monoclinic HfO$_{2}$, hafnium-site technetium, net spin 1 μB at charge -2 and 0 μB at charge -3 by HSE (remark: one charge is never the lowest (negative U); a lower electronic state was found; one vibration describes it poorly; such values missed their lab check) → S$_{HR}$ in charge state -2, from the geometry of charge state -3 56, effective phonon energy ħΩ in charge state -2, along the -2/-3 configuration coordinate 22 meV, S$_{HR}$ in charge state -3, from the geometry of charge state -2 47, effective phonon energy ħΩ in charge state -3, along the -2/-3 configuration coordinate 24 meV
4H-SiC (P63mc), N on C's site next to interstitial H, on the quasi-cubic site of C, net spin 0 μB at charge +2 and 1 μB at charge +1 by HISS (remark: it has rearranged away from the named sites; one charge is never the lowest (negative U); the pair isn't bound at some charges; one vibration describes it poorly; such values missed their lab check) → S$_{HR}$ in charge state +2, from the geometry of charge state +1 21, effective phonon energy ħΩ in charge state +2, along the +2/+1 configuration coordinate 147 meV, effective phonon energy ħΩ in charge state +1, along the +2/+1 configuration coordinate 86 meV
beta-Si3N4 (P63/m), interstitial Ag, net spin 0 μB at charge -1 and 1 μB at charge -2 by r²SCAN (remark: one charge is never the lowest (negative U); one vibration describes it poorly; such values missed their lab check) → S$_{HR}$ in charge state -1, from the geometry of charge state -2 37, effective phonon energy ħΩ in charge state -1, along the -1/-2 configuration coordinate 37 meV, effective phonon energy ħΩ in charge state -2, along the -1/-2 configuration coordinate 44 meV, PL FWHM (0 K, hole capture, initial charge -2) 0.44 eV
m-ZrO$_{2}$, zirconium-site ruthenium, net spin 1 μB at charge -3 and 0 μB at charge -4, in a metastable form at charge -3 by HISS (remark: one charge is never the lowest (negative U); a lower electronic state was found; one vibration describes it poorly; such values missed their lab check) → S$_{HR}$ in charge state -3, from the geometry of charge state -4 57, effective phonon energy ħΩ in charge state -3, along the -3/-4 configuration coordinate 30 meV, S$_{HR}$ in charge state -4, from the geometry of charge state -3 58, effective phonon energy ħΩ in charge state -4, along the -3/-4 configuration coordinate 28 meV